compound  space group  case  theory  remark  result
Ag2HgSiTe3Se  No. 8  hole transport  r2SCAN with spin–orbit coupling  The undoped crystal's own electrons and holes change the coefficient by 10 μV/K or more up to 10¹⁸ per cm³ at 600 K and up to 10¹⁹ at 900 K, and the second set's often at heavier doping and lower temperature too. Those values, of which some even have their sign reversed, hang on the gap, and on giving electrons and holes the same relaxation time. r2SCAN usually makes a gap too narrow. HSE06 gives these bands a gap of 0.83 eV  maximum PF/τ at 300 K with a Seebeck coefficient of at least 100 μV/K in magnitude 3.6 ×10¹⁰ W/(m K² s); maximum PF/τ at 600 K with a Seebeck coefficient of at least 100 μV/K in magnitude 22 ×10¹⁰ W/(m K² s)
Ba2Ca2P2O  I4/mmm  electrons  r2SCAN with spin–orbit coupling  The undoped crystal's own electrons and holes change the coefficient by 10 μV/K or more up to 10¹⁸ per cm³ at 900 K, and the second set's often at heavier doping and lower temperature too. Those values hang on the gap, and on giving electrons and holes the same relaxation time. r2SCAN usually makes a gap too narrow. HSE06 gives these bands a gap of 1.09 eV  peak τ-scaled power factor σS²/τ at 300 K 3.0 ×10¹⁰ W/(m K² s); peak τ-scaled power factor σS²/τ at 600 K 8.0 ×10¹⁰ W/(m K² s); peak τ-scaled power factor σS²/τ at 900 K 14 ×10¹⁰ W/(m K² s)
CuBe2GaSe4  No. 121  electrons as charge carriers  r2SCAN with spin–orbit coupling  -  maximum PF/τ at 300 K with a Seebeck coefficient of at least 100 μV/K in magnitude 8.1 ×10¹⁰ W/(m K² s); maximum PF/τ at 600 K with a Seebeck coefficient of at least 100 μV/K in magnitude 26 ×10¹⁰ W/(m K² s)
AgHg2BS4  No. 31  electrons as charge carriers  r2SCAN with spin–orbit coupling  -  peak τ-scaled power factor σS²/τ at 300 K 1.5 ×10¹⁰ W/(m K² s); peak τ-scaled power factor σS²/τ at 600 K 4.1 ×10¹⁰ W/(m K² s); peak τ-scaled power factor σS²/τ at 900 K 7.3 ×10¹⁰ W/(m K² s)
AgMnO4  P21/c  holes  HSE06 with spin–orbit coupling  -  peak τ-scaled power factor σS²/τ at 300 K 11 ×10¹⁰ W/(m K² s); peak τ-scaled power factor σS²/τ at 600 K 19 ×10¹⁰ W/(m K² s); peak τ-scaled power factor σS²/τ at 900 K 22 ×10¹⁰ W/(m K² s)
HfZr2Ni4Sb4  No. 121  hole transport  r2SCAN with spin–orbit coupling  The undoped crystal's own electrons and holes change the coefficient by 10 μV/K or more up to 10¹⁸ per cm³ at 600 K and up to 10¹⁹ at 900 K, and the second set's often at heavier doping and lower temperature too. Those values, of which some even have their sign reversed, hang on the gap, and on giving electrons and holes the same relaxation time. HSE06 gives these bands a gap of 0.82 eV  peak τ-scaled power factor σS²/τ at 300 K 23 ×10¹⁰ W/(m K² s); peak τ-scaled power factor σS²/τ at 600 K 49 ×10¹⁰ W/(m K² s); peak τ-scaled power factor σS²/τ at 900 K 58 ×10¹⁰ W/(m K² s)
Zr2Pd2InBi  No. 122  electrons as charge carriers  r2SCAN with spin–orbit coupling  The undoped crystal's own electrons and holes change the coefficient by 10 μV/K or more up to 10¹⁹ per cm³ at 600 K and up to 10²⁰ at 900 K, and the second set's often at heavier doping and lower temperature too. Those values hang on the gap, and on giving electrons and holes the same relaxation time. HSE06 gives these bands a gap of 0.56 eV  peak τ-scaled power factor σS²/τ at 300 K 14 ×10¹⁰ W/(m K² s); peak τ-scaled power factor σS²/τ at 600 K 32 ×10¹⁰ W/(m K² s); peak τ-scaled power factor σS²/τ at 900 K 51 ×10¹⁰ W/(m K² s)
Y2MoSiO8  No. 82  electrons as charge carriers  HSE06 with spin–orbit coupling  -  peak τ-scaled power factor σS²/τ at 300 K 9.4 ×10¹⁰ W/(m K² s); peak τ-scaled power factor σS²/τ at 600 K 14 ×10¹⁰ W/(m K² s); peak τ-scaled power factor σS²/τ at 900 K 15 ×10¹⁰ W/(m K² s)
dolomite-type BaTi(BO3)2  No. 148  hole transport  r2SCAN with spin–orbit coupling  -  peak τ-scaled power factor σS²/τ at 300 K 9.4 ×10¹⁰ W/(m K² s); peak τ-scaled power factor σS²/τ at 600 K 20 ×10¹⁰ W/(m K² s); peak τ-scaled power factor σS²/τ at 900 K 30 ×10¹⁰ W/(m K² s)
TlHoSe2  R-3m  holes  HSE  -  peak τ-scaled power factor σS²/τ at 300 K 2.4 ×10¹⁰ W/(m K² s); peak τ-scaled power factor σS²/τ at 600 K 6.7 ×10¹⁰ W/(m K² s); peak τ-scaled power factor σS²/τ at 900 K 12 ×10¹⁰ W/(m K² s)
AgGaGeSe4  No. 82  hole transport  HSE06 with spin–orbit coupling  -  peak τ-scaled power factor σS²/τ at 300 K 33 ×10¹⁰ W/(m K² s); peak τ-scaled power factor σS²/τ at 600 K 55 ×10¹⁰ W/(m K² s); peak τ-scaled power factor σS²/τ at 900 K 59 ×10¹⁰ W/(m K² s)
Ca4LaO(BO3)3  No. 8  electrons as charge carriers  HSE06 with spin–orbit coupling  -  maximum PF/τ at 300 K with a Seebeck coefficient of at least 100 μV/K in magnitude 6.1 ×10¹⁰ W/(m K² s)
Bi2O2S  No. 58  hole transport  HSE06 with spin–orbit coupling  -  maximum PF/τ at 300 K with a Seebeck coefficient of at least 100 μV/K in magnitude 12 ×10¹⁰ W/(m K² s)
NaZnP  No. 129  hole transport  HSE06 with spin–orbit coupling  -  peak τ-scaled power factor σS²/τ at 300 K 26 ×10¹⁰ W/(m K² s); peak τ-scaled power factor σS²/τ at 600 K 66 ×10¹⁰ W/(m K² s); peak τ-scaled power factor σS²/τ at 900 K 97 ×10¹⁰ W/(m K² s)
rock-salt GaN  No. 225  hole transport  HSE06 with spin–orbit coupling  -  peak τ-scaled power factor σS²/τ at 300 K 95 ×10¹⁰ W/(m K² s); peak τ-scaled power factor σS²/τ at 600 K 230 ×10¹⁰ W/(m K² s); peak τ-scaled power factor σS²/τ at 900 K 320 ×10¹⁰ W/(m K² s)
CaGaB3O7  No. 67  electrons as charge carriers  r2SCAN with spin–orbit coupling  -  peak τ-scaled power factor σS²/τ at 300 K 3.3 ×10¹⁰ W/(m K² s); peak τ-scaled power factor σS²/τ at 600 K 8.8 ×10¹⁰ W/(m K² s); peak τ-scaled power factor σS²/τ at 900 K 16 ×10¹⁰ W/(m K² s)